Calculated properties

Negative charge carriers (e⁻) in cristobalite-type phosphoryl nitride (space group I2₁2₁2₁) was studied in HSE06+SOC, where its highest power factor over relaxation time (300 K) equals 9.3 ×10¹⁰ W/(m K² s), its highest power factor over relaxation time (600 K) equals 27 ×10¹⁰ W/(m K² s) and its highest power factor over relaxation time (900 K) equals 47 ×10¹⁰ W/(m K² s).
tetragonal Ca₄SSb₂ (space group I4̄2d) was studied in r2SCAN+SOC, where its undoped carriers of each sign (900 K) equals 4e+16 per cm³.
monoclinic copper scandium oxide Cu₂ScO₄ (space group C2/c) was studied in r2SCAN and HSE06, where its static dielectric constant equals 14.
Within HSE06+SOC, tetragonal magnesium germanium diphosphide (MgGeP₂) (space group P4̄m2) is found to have a undoped Seebeck coefficient (a, 600 K) of -334 μV/K, a undoped Seebeck coefficient (a, 900 K) of -218 μV/K, a undoped Seebeck coefficient (c, 600 K) of -665 μV/K and a undoped Seebeck coefficient (c, 900 K) of -490 μV/K.